Calculated properties

1. Ni2AuInBi in P3m1, (11-20) surface, 4.4 Å film: DFT-PBEsol work function φ 4.51 eV